Simulation summary

1. monoclinic ZrO2 (P21/c), Mn on Zr's site, charge +2, spin 1/2, about C1 symmetry, nucleus: O with 1 Mn at 1.87 Å and 2 Zr at 2.10 Å, 1.87 Å from the atom with the most spin: HSE06 (remark: the ground state is unsure; may be spin-contaminated) integrated p spin density inside the atomic PAW sphere -0.039 electrons
2. β-gallium(III) oxide (C2/m), Li replacing Ga complexed with Ti replacing Ga (LiGa–TiGa), charge +2, spin 3/2, on the Ga site with 4 O at a mean 1.84 Å and the Ga site with 6 O at a mean 2.00 Å, about Cs symmetry, nucleus: O with 1 Li at 1.93 Å and 2 Ga at 2.03 Å, with the most spin: HSE06 (remark: the ground state is unsure) integrated p spin density inside the atomic PAW sphere 0.731 electrons
3. ordered Hf0.5Zr0.5O2 (Pc), Co replacing Hf (CoHf), polar orthorhombic phase, Hf and Zr in alternate (001) planes, charge -2, spin 3/2, about C1 symmetry, nucleus: O with 2 Zr at 2.11 to 2.21 Å, 1 Co at 2.14 Å and 1 Hf at 2.19 Å, 2.14 Å from the atom with the most spin: HSE06 integrated p spin density inside the atomic PAW sphere 0.021 electrons
4. quartz (silicon dioxide) (P3221), Hf replacing Si complexed with Sn replacing Si (HfSi–SnSi), charge +1, spin 1/2, about C1 symmetry, nucleus: O with 1 Si at 1.62 Å and 1 Hf at 1.92 Å, 2.56 Å from the atom with the most spin: HSE06 integrated p spin density inside the atomic PAW sphere 0.039 electrons
5. monoclinic hafnia (P21/c), S replacing O complexed with an interstitial Cu atom (S_O–Cu_i), charge +2, spin 1/2, on the O site with 3 Hf at a mean 2.08 Å, about C1 symmetry, nucleus: O with 3 Hf at 2.08 to 2.10 Å, 4.67 Å from the atom with the most spin: HSE06 integrated p spin density inside the atomic PAW sphere 0.010 electrons
6. corundum (aluminum oxide), Si replacing Al complexed with Zn replacing Al (SiAl–ZnAl), charge -1, spin 1/2, about C1 symmetry, nucleus: O with 3 Al at 1.80 to 1.91 Å, 2.3 Å from the atom with the most spin: HSE06 (remark: this charge is never the stable one) integrated p spin density inside the atomic PAW sphere 0.054 electrons
7. MgO (magnesia), B replacing Mg complexed with an O vacancy (BMg–VO), charge 0, spin 1/2, about Cs symmetry, nucleus: O with 6 Mg at 2.05 to 2.12 Å, 4.18 Å from the atom with the most spin, mean of 2 alike: HSE06 integrated p spin density inside the atomic PAW sphere 0.010 electrons
8. alpha-quartz germania (P3121), Hf replacing Ge complexed with an O vacancy (HfGe–VO), charge +1, spin 1/2, about C1 symmetry, nucleus: O with 2 Ge at 1.74 Å, 4.43 Å from the atom with the most spin: HSE06 (remark: this charge is never the stable one) integrated p spin density inside the atomic PAW sphere 0.005 electrons
9. sinoite (disilicon dinitride oxide), C replacing N complexed with P replacing Si (CN–PSi), charge +1, spin 1/2, about C1 symmetry, nucleus: N with 3 Si at 1.71 to 1.74 Å, 2.84 Å from the atom with the most spin: HSE06 integrated p spin density inside the atomic PAW sphere 0.021 electrons
10. hexagonal boron nitride, N-on-B antisite defect complexed with a B vacancy (NB–VB), at the measured lattice, charge +1, spin 1, about C2v symmetry, nucleus: N with 3 B at 1.42 to 1.44 Å, 2.91 Å from the atom with the most spin, mean of 2 alike: HSE06 integrated p spin density inside the atomic PAW sphere 0.018 electrons
11. AlN (aluminum nitride), Si replacing Al complexed with the N self-interstitial (Si_Al–N_i), charge +1, spin 1/2, about Cs symmetry, nucleus: N with 1 N at 1.35 Å and 3 Al at 1.88 to 1.96 Å, 1.35 Å from the atom with the most spin: HSE06 integrated p spin density inside the atomic PAW sphere 0.220 electrons
12. zircon-type hafnium orthosilicate, Si-on-Hf antisite defect complexed with an interstitial H atom (Si_Hf–H_i), charge +2, spin 1/2, about C1 symmetry, nucleus: O with 1 Si at 1.67 Å and 1 Hf at 2.15 Å, with the most spin: HSE06 integrated p spin density inside the atomic PAW sphere 0.615 electrons
13. cubic yttria, Bi replacing Y (BiY), charge -3, spin 1/2, on the Y site with 6 O at a mean 2.28 Å, about C1 symmetry, nucleus: O with 3 Y at 2.10 to 2.27 Å, 3.2 Å from the atom with the most spin: HSE06 (remark: this charge is never the stable one) integrated p spin density inside the atomic PAW sphere 0.019 electrons
14. β-silicon nitride (P63/m), Hg replacing Si (HgSi), charge -1, spin 1/2, about Cs symmetry, nucleus: N with 2 Si at 1.68 to 1.69 Å and 1 Hg at 2.16 Å, with the most spin: HSE06 integrated p spin density inside the atomic PAW sphere 0.333 electrons
15. wurtzite GaN (P63mc), Ir on Ga's site, charge 0, spin 1, about Cs symmetry, nucleus: N with 3 Ga at 1.92 to 1.93 Å and 1 Ir at 2.13 Å, 2.13 Å from the atom with the most spin: HSE06 integrated p spin density inside the atomic PAW sphere 0.116 electrons
16. rutile (titania), Cr replacing Ti (CrTi), charge 0, spin 1, about C2 symmetry, nucleus: O with 2 Ti at 1.90 to 1.91 Å and 1 Cr at 2.08 Å, 2.08 Å from the atom with the most spin: HSE06 integrated p spin density inside the atomic PAW sphere -0.011 electrons
17. ZnO (zinc(II) oxide), Ag replacing Zn complexed with a Zn vacancy (AgZn–VZn), charge +1, spin 1, about C1 symmetry, nucleus: O with 3 Zn at 1.92 to 1.93 Å, 3.45 Å from the atom with the most spin: HSE06 (remark: the ground state is unsure) integrated p spin density inside the atomic PAW sphere 0.054 electrons
18. hexagonal lanthana (P-3m1), Zn replacing La (ZnLa), charge +1, spin 1, about Cs symmetry, nucleus: O with 1 Zn at 2.00 Å and 3 La at 2.45 to 2.63 Å, 3.1 Å from the atom with the most spin: HSE06 (remark: a lower, rearranged state exists) integrated p spin density inside the atomic PAW sphere 0.064 electrons